{"formula": "Ga4MgO8Zn", "sg": "F-43m", "xc": "GGA-PBE", "hole conductivity effective mass (directional harmonic mean) [m₀]": 2.369}
{"formula": "hcp Cu", "case": "-1.6% biaxial strain in the (0001) plane", "measured": "unstrained Cu (phase not stated): density = 8.96 g/cm³ (cubic)", "xc": "GGA-PBEsol", "a [Å]": 2.484, "lattice parameter c [Å]": 4.167, "crystal density [g/cm^3]": 9.480, "average nearest-neighbor distance [Å]": 2.484, "shortest Cu–neighbor distance in the first coordination shell [Å]": 2.484, "distance from copper to the furthest atom in its first coordination sphere [Å]": 2.529}